r²SCAN+U+rVV10 shifted to the HSE06 gap run on HgCrBr3 (R-3, #148) finished: refractive index at 589 nm (across c) = 2.37, refractive index at 589 nm (along c) = 2.28
r²SCAN+U shifted to the HSE06 gap run on K2Co(SO4)2·6H2O Tutton's salt finished: refractive index at 589 nm (perpendicular to the bc plane) = 1.51, refractive index at 589 nm (along b) = 1.52, refractive index at 589 nm (along c) = 1.53; vs experiment: refractive index = 1.4904 (monoclinic, single crystal, at 434 nm, least principal value), refractive index = 1.4973 (monoclinic, single crystal, at 670 nm, greatest principal value)